Calculated properties

According to r2SCAN, trigonal MnCo4Ni (P-3m1) has a formation energy of -0.04 eV/atom.
According to r2SCAN, cubic HfSb (P213) has a formation energy of -0.61 eV/atom.
According to r2SCAN, orthorhombic KNa2AuO2 (Ibam) has a formation energy of -1.16 eV/atom.
At the r2SCAN level, Mg2PN3 (Cc) shows a formation energy of -1.04 eV/atom.
According to r2SCAN, orthorhombic U2BeN (Cmcm) has a formation energy of -0.50 eV/atom.
According to PBE, tetragonal SrPd2AuSb (P4/nmm) has a formation energy of -0.62 eV/atom.
According to PBE, K3NaLi2(BO3)2 (C2) has a formation energy of -1.99 eV/atom.
According to r2SCAN+rVV10, tetragonal ordered Na0.5Li0.5Cl (P-4n2) has a formation energy of -2.06 eV/atom.